DFT results

* Pt₃Ni₂CuAl₆ (Cmmm, #65), -1.5% biaxial strain in the (001) plane: DFT-r2SCAN longest distance from Ni to its first shell of neighbours 3.263 Å, strain normal to the (001) plane 2.791 %
* Co₂Ni₃Al₃ (Amm2, #38), at 5 GPa: DFT-PBEsol longest distance from Ni to its first shell of neighbours 2.921 Å, change in volume -2.458 %
* α-NiMoO4 (C2/m), +2.4% biaxial strain in the (001) plane: DFT-HSE06 longest distance from Ni to its first shell of neighbours 2.146 Å, strain normal to the (001) plane -1.934 %
* CoPt3Ni2Si3 (Imm2): DFT-r2SCAN longest distance from Ni to its first shell of neighbours 2.872 Å